We ran ωB97M-V/SMD//B3LYP-D4 with no outer waters on [Au(NH2OH)(H2O)]⁺(aq) (linear, singlet, ligand bound by 1 amine N, protonated at O on N; ligand, in any protonation state: hydroxylamine) and found that its Wiberg bond order from Au to the ligand's amine N is 0.45 and its Wiberg bond order from Au to water is 0.29.